{"formula": "freestanding (011)-oriented HfO2 thin film 8 cation layers thick, cut from the ferroelectric orthorhombic Pca2_1 phase", "case": "polar axis c, with 1 NH3 taken up on each face per 37 Å² cell", "xc": "r2SCAN on r2SCAN+rVV10 geometries", "remark": "not checked against measurements; it may have no barrier to the lower form; sensitive to the arrangement of H; only metastable", "vacuum level offset ΔE_vac (positive polar face minus negative polar face) [eV]": -2.41}
{"formula": "freestanding (111)-oriented ZrO2 thin film 10 cation layers thick, cut from the ferroelectric orthorhombic Pca2_1 phase", "case": "polar axis c, with 1 × (OH⁻ added on the positive face and H⁺ added on the negative face) per 46 Å² cell", "xc": "LDA on r2SCAN+rVV10 geometries", "remark": "not checked against measurements; sensitive to the arrangement of H", "vacuum level offset ΔE_vac (positive polar face minus negative polar face) [eV]": 0.55}
{"formula": "freestanding (001)-oriented Hf0.5Zr0.5O2 thin film 6 cation layers thick, cut from the ferroelectric orthorhombic Pca2_1 phase", "case": "polar axis c, Hf and Zr in alternate planes, with 2 HF taken up on each face per 26 Å² cell, faces named by its polarization as cut", "xc": "r2SCAN on r2SCAN+rVV10 geometries", "remark": "not checked against measurements; the film left that phase as it relaxed, and what it became depends on the search; sensitive to the arrangement of H", "vacuum level offset ΔE_vac (positive polar face minus negative polar face) [eV]": 0.00}
{"formula": "a free-standing (0001) film of 6 cation layers cut from wurtzite (P63mc) AlN", "case": "2×2 cell, with 4 × (Cl⁻ added on the positive face and H⁺ added on the negative face) per 33 Å² cell", "xc": "LDA on r2SCAN+rVV10 geometries", "remark": "not checked against measurements; unsure, as the film's gap is nearly or fully closed in r2SCAN+rVV10; sensitive to the arrangement of H", "vacuum level offset ΔE_vac (positive polar face minus negative polar face) [eV]": 4.74}